First-principles data

Within ωB97X-D3(BJ), gaseous [(LiI)2]⁻ (doublet, rearranged, anion of: lithium iodide dimer) is found to have a minimum Hirshfeld atomic charge q(Li) of -0.26 e, a highest Hirshfeld charge on any Li atom of 0.23 e, a minimum Hirshfeld atomic charge q(I) of -0.58 e, a highest Hirshfeld charge on any I atom of -0.40 e, a lowest integrated spin density on a single Li atom (Hirshfeld partitioning) of 0.03 and a maximum Hirshfeld N_α − N_β on one Li atom of 0.93.